compound  space group  method  total energy with respect to the Pbcn structure [meV atom⁻¹]
CSe2  Pa-3, no. 205  optB88-vdW  -3.29